DFT results

Crystal & Symmetry & System & Theory & Result \\
\hline
Na4ScSbO6 & C2 & at 300 K & r²SCAN & lattice thermal conductivity 5.3 W/(m K); isotopically pure lattice thermal conductivity 5.3 W/(m K); lattice thermal conductivity in 100 nm grains 3.6 W/(m K); lattice thermal diffusivity 1.9 mm²/s; isochoric heat capacity 2.79 MJ/(m³ K); heat capacity weighted anharmonic linewidth percent of frequency 2.1 \\
columbite-type nickel metavanadate & Pbcn & at 600 K & r2SCAN+U & lattice thermal conductivity (a) 3.1 W/(m K); lattice thermal conductivity (b) 2.8 W/(m K); lattice thermal conductivity (c) 4.3 W/(m K) \\
orthorhombic ordered Hg$_{0.25}$Zn$_{0.75}$O & Pmn2$_{1}$ & at 300 K & r²SCAN & lattice thermal conductivity 4.6 W/(m K); isotopically pure lattice thermal conductivity 4.7 W/(m K); lattice thermal conductivity in 100 nm grains 3.2 W/(m K); lattice thermal diffusivity 1.8 mm²/s; isochoric heat capacity 2.63 MJ/(m³ K); heat capacity weighted anharmonic linewidth percent of frequency 1.9 \\
tetragonal CsKYb$_{2}$P$_{2}$ & P4mm & at 300 K & r2SCAN+rVV10 & lattice thermal conductivity 0.94 W/(m K); isotopically pure lattice thermal conductivity 0.94 W/(m K); lattice thermal conductivity in 100 nm grains 0.75 W/(m K); lattice thermal diffusivity 0.75 mm²/s; isochoric heat capacity 1.25 MJ/(m³ K); heat capacity weighted anharmonic linewidth percent of frequency 3.2 \\
orthorhombic YWN$_{3}$ & Cmcm & at 300 K & r²SCAN & lattice thermal conductivity 15 W/(m K); isotopically pure lattice thermal conductivity 15 W/(m K); lattice thermal conductivity in 100 nm grains 8.9 W/(m K); lattice thermal diffusivity 6.8 mm²/s; isochoric heat capacity 2.23 MJ/(m³ K); heat capacity weighted anharmonic linewidth percent of frequency 1.3 \\
trigonal HfTaMoO$_{6}$ & P-31c & at 300 K & r2SCAN+U & lattice thermal conductivity 12 W/(m K); isotopically pure lattice thermal conductivity 12 W/(m K); lattice thermal conductivity in 100 nm grains 6.1 W/(m K); lattice thermal diffusivity 4.4 mm²/s; isochoric heat capacity 2.60 MJ/(m³ K); heat capacity weighted anharmonic linewidth percent of frequency 1.8 \\
monoclinic CrPSe$_{4}$ & C2/m & at 600 K & r2SCAN+rVV10 & lattice thermal conductivity 2.2 W/(m K); isotopically pure lattice thermal conductivity 2.3 W/(m K); lattice thermal conductivity in 100 nm grains 1.6 W/(m K); lattice thermal diffusivity 1.3 mm²/s; isochoric heat capacity 1.72 MJ/(m³ K); heat capacity weighted anharmonic linewidth percent of frequency 2.2 \\
hexagonal CsNdS$_{2}$ & P6$_{3}$/mmc & at 600 K & r2SCAN+rVV10 & lattice thermal conductivity (a) 1.9 W/(m K); lattice thermal conductivity (b) 1.9 W/(m K); lattice thermal conductivity (c) 1.1 W/(m K) \\
BaCoOS & Cmcm & at 300 K & r²SCAN & lattice thermal conductivity 3.6 W/(m K); isotopically pure lattice thermal conductivity 3.6 W/(m K); lattice thermal conductivity in 100 nm grains 2.5 W/(m K); lattice thermal diffusivity 1.8 mm²/s; isochoric heat capacity 1.95 MJ/(m³ K); heat capacity weighted anharmonic linewidth percent of frequency 2.7 \\
orthorhombic La$_{3}$NS$_{3}$ & Pnma & at 600 K & r²SCAN & lattice thermal conductivity (a) 0.76 W/(m K); lattice thermal conductivity (b) 1.8 W/(m K); lattice thermal conductivity (c) 0.80 W/(m K) \\
monoclinic Ba$_{2}$CaGa$_{2}$P$_{4}$ & C2/m & at 300 K & r2SCAN+rVV10 & lattice thermal conductivity (a) 2.2 W/(m K); lattice thermal conductivity (b) 4.4 W/(m K); lattice thermal conductivity (c) 2.2 W/(m K) \\
triclinic Ba$_{2}$Fe(BO$_{3}$)$_{2}$ & P-1 & at 300 K & r2SCAN+U & lattice thermal conductivity (a) 2.8 W/(m K); lattice thermal conductivity (b) 2.5 W/(m K); lattice thermal conductivity (c) 1.8 W/(m K) \\
orthorhombic BaZnO$_{2}$ (barium zincate) & Pnma & at 300 K & r²SCAN & lattice thermal conductivity (a) 3.3 W/(m K); lattice thermal conductivity (b) 5.2 W/(m K); lattice thermal conductivity (c) 3.2 W/(m K) \\
trigonal InGa$_{2}$F$_{9}$ & P321 & at 600 K & r²SCAN & lattice thermal conductivity 2.2 W/(m K); isotopically pure lattice thermal conductivity 2.2 W/(m K); lattice thermal conductivity in 100 nm grains 2.0 W/(m K); lattice thermal diffusivity 0.71 mm²/s; isochoric heat capacity 3.10 MJ/(m³ K); heat capacity weighted anharmonic linewidth percent of frequency 6.5 \\
trigonal Ca$_{2}$MgO$_{3}$ & P-3m1 & at 300 K & r²SCAN & lattice thermal conductivity (a) 10 W/(m K); lattice thermal conductivity (b) 10 W/(m K); lattice thermal conductivity (c) 12 W/(m K) \\
triclinic Na$_{2}$S$_{2}$O$_{7}$ (sodium disulfate) & P-1 & at 300 K & r²SCAN & lattice thermal conductivity (a) 1.1 W/(m K); lattice thermal conductivity (b) 0.94 W/(m K); lattice thermal conductivity (c) 1.0 W/(m K) \\
trigonal CaTaSbO$_{6}$ & P-31c & at 300 K & r²SCAN & lattice thermal conductivity (a) 8.0 W/(m K); lattice thermal conductivity (b) 8.0 W/(m K); lattice thermal conductivity (c) 3.2 W/(m K) \\
TlBS2 & R-3m & at 600 K & r²SCAN & lattice thermal conductivity (a) 0.79 W/(m K); lattice thermal conductivity (b) 0.79 W/(m K); lattice thermal conductivity (c) 0.21 W/(m K) \\
monoclinic CuPtTeO$_{6}$ & C2/c & at 300 K & r²SCAN & lattice thermal conductivity (a) 12 W/(m K); lattice thermal conductivity (b) 14 W/(m K); lattice thermal conductivity (c) 5.1 W/(m K) \\
trigonal NiGeF$_{6}$ & P-31c & at 600 K & r2SCAN+U & lattice thermal conductivity 4.3 W/(m K); isotopically pure lattice thermal conductivity 4.3 W/(m K); lattice thermal conductivity in 100 nm grains 3.5 W/(m K); lattice thermal diffusivity 1.2 mm²/s; isochoric heat capacity 3.50 MJ/(m³ K); heat capacity weighted anharmonic linewidth percent of frequency 4.1 \\
BaHo2CuO5 & Pnma & at 600 K & r²SCAN & lattice thermal conductivity (a) 2.4 W/(m K); lattice thermal conductivity (b) 2.7 W/(m K); lattice thermal conductivity (c) 2.1 W/(m K) \\
monoclinic Ba$_{6}$TeS$_{5}$ & C2/m & at 300 K & r2SCAN+rVV10 & lattice thermal conductivity (a) 3.2 W/(m K); lattice thermal conductivity (b) 2.9 W/(m K); lattice thermal conductivity (c) 3.3 W/(m K) \\
rhombohedral MnHfF$_{6}$ & R-3 & at 300 K & r2SCAN+U & lattice thermal conductivity 1.7 W/(m K); isotopically pure lattice thermal conductivity 1.7 W/(m K); lattice thermal conductivity in 100 nm grains 1.6 W/(m K); lattice thermal diffusivity 0.79 mm²/s; isochoric heat capacity 2.19 MJ/(m³ K); heat capacity weighted anharmonic linewidth percent of frequency 6.8 \\
hexagonal CaO (quicklime) & P6$_{3}$/mmc & at 600 K & r²SCAN & lattice thermal conductivity (a) 14 W/(m K); lattice thermal conductivity (b) 14 W/(m K); lattice thermal conductivity (c) 29 W/(m K) \\
orthorhombic SmAlO$_{3}$ (samarium aluminate) & Pnma & at 300 K & r²SCAN & lattice thermal conductivity (a) 8.6 W/(m K); lattice thermal conductivity (b) 7.6 W/(m K); lattice thermal conductivity (c) 9.9 W/(m K) \\
tetragonal SbBO$_{4}$ & I4$_{1}$/amd & at 600 K & r²SCAN & lattice thermal conductivity 11 W/(m K); isotopically pure lattice thermal conductivity 11 W/(m K); lattice thermal conductivity in 100 nm grains 7.8 W/(m K); lattice thermal diffusivity 2.7 mm²/s; isochoric heat capacity 3.94 MJ/(m³ K); heat capacity weighted anharmonic linewidth percent of frequency 2.3 \\
orthorhombic Pr$_{2}$TiO$_{5}$ & Pnma & at 300 K & r²SCAN & lattice thermal conductivity (a) 3.7 W/(m K); lattice thermal conductivity (b) 7.4 W/(m K); lattice thermal conductivity (c) 3.1 W/(m K) \\
WO2F2 & Cmcm & at 300 K & r2SCAN+rVV10 & lattice thermal conductivity (a) 9.7 W/(m K); lattice thermal conductivity (b) 9.2 W/(m K); lattice thermal conductivity (c) 1.7 W/(m K) \\
rhombohedral Sc$_{2}$CF$_{2}$ & R-3m & at 600 K & r2SCAN+rVV10 & lattice thermal conductivity (a) 13 W/(m K); lattice thermal conductivity (b) 13 W/(m K); lattice thermal conductivity (c) 1.7 W/(m K) \\
tetragonal Sr$_{2}$Fe$_{2}$OSe$_{2}$F$_{2}$ & I4/mmm & at 600 K & r²SCAN & lattice thermal conductivity (a) 2.2 W/(m K); lattice thermal conductivity (b) 2.2 W/(m K); lattice thermal conductivity (c) 1.1 W/(m K) \\
BaSrCu2O4 & Amm2 & at 300 K & r²SCAN & lattice thermal conductivity (a) 5.1 W/(m K); lattice thermal conductivity (b) 2.7 W/(m K); lattice thermal conductivity (c) 3.0 W/(m K) \\
Sc2Te5O13 & P-1 & at 300 K & r2SCAN+rVV10 & lattice thermal conductivity 2.2 W/(m K); isotopically pure lattice thermal conductivity 2.2 W/(m K); lattice thermal conductivity in 100 nm grains 1.7 W/(m K); lattice thermal diffusivity 0.94 mm²/s; isochoric heat capacity 2.31 MJ/(m³ K); heat capacity weighted anharmonic linewidth percent of frequency 2.6 \\